We ran isotropic Eliashberg theory in PBEsol on MoLi4B4 [P-3m1] and found that its superconducting temperature by isotropic Eliashberg theory is 0.9 K.
We ran isotropic Eliashberg theory in PBEsol on PtNi2Si [I4/mcm] and found that its superconducting temperature by isotropic Eliashberg theory is 0.0 K.
When PdIn2Te3 [R-3m] is calculated with isotropic Eliashberg theory in PBEsol, the superconducting temperature by isotropic Eliashberg theory is 2.2 K.
In the lab, NbB2 (P6/mmm) shows a superconducting temperature of 0.62 K (conflicting reports). We ran isotropic Eliashberg theory in PBEsol on AlB2-type niobium diboride and found that its superconducting temperature by isotropic Eliashberg theory is 8.6 K.
When Ba2N [R-3m] is calculated with isotropic Eliashberg theory in PBEsol, the superconducting temperature by isotropic Eliashberg theory is 1.6 K.
We ran isotropic Eliashberg theory in PBEsol on Be2Rh3La [P6/mmm] and found that its superconducting temperature by isotropic Eliashberg theory is 0.1 K.
We ran isotropic Eliashberg theory in r2SCAN on CuZrHf [P4/nmm] and found that its superconducting temperature by isotropic Eliashberg theory is 0.0 K.
When PtLiH2 [P4/mmm] is calculated with isotropic Eliashberg theory in PBEsol, the superconducting temperature by isotropic Eliashberg theory is 4.6 K.
Experimentally, PdH (NaCl type, Fm-3m) has a superconducting temperature of 9 K (approximate value). We ran isotropic Eliashberg theory in PBEsol on palladium monohydride (PdH) [R3m] and found that its superconducting temperature by isotropic Eliashberg theory is 36.7 K.
We ran isotropic Eliashberg theory in PBEsol on BeRu2Si [Fm-3m] and found that its superconducting temperature by isotropic Eliashberg theory is 0.6 K.
We ran isotropic Eliashberg theory in PBEsol on HgSrBa [I4mm] and found that its superconducting temperature by isotropic Eliashberg theory is 0.0 K.
When Mo2TiB4 [Immm] is calculated with isotropic Eliashberg theory in PBEsol, the superconducting temperature by isotropic Eliashberg theory is 0.8 K.